crystal; system; theory; remark; result
Ru(0001), with a full layer of H in fcc hollows; "surface Ru atom (bonded to 2 H and 9 Ru, and to N of the adsorbate; 0.1 Å above the adsorbate-free surface's top heavy atom; one of 3 alike) beside reacted atomic N (turned into NH (with H from the slab, on Ru)), coverage 0.99 per nm²"; r2SCAN ΔSCF on r2SCAN+rVV10 geometries; other products may be lower; "binding energy Eb of the ruthenium 3d5/2 level with respect to the Fermi energy after calibration to one experimental line 280.05 eV; ΔBE(Ru 3d5/2) vs. the substrate peak 0.06 eV; initial-state component of the Ru 3d5/2 binding energy shift with respect to the substrate line 0.07 eV; core-hole screening contribution to the Ru 3d5/2 BE shift relative to the substrate signal -0.01 eV"
clean (110) surface of RuAl; "surface Ru atom (bonded to H, 6 Al and 4 Ru, and to C of the adsorbate; 0.1 Å above the adsorbate-free surface's top heavy atom; one of 2 alike) beside reacted GaEt3 (split into C2H5Ga (on Al and Ru) and 2 × C2H5 (on Ru)), adsorbed at an areal density of 1.00/nm²"; RPBE ΔSCF on r2SCAN+rVV10 geometries; "its lab check passed, but had no case like this; its calibration, in a metal, may not carry over; other products may be lower"; binding energy Eb of the ruthenium 3d5/2 level with respect to the Fermi energy after calibration to one experimental line 278.77 eV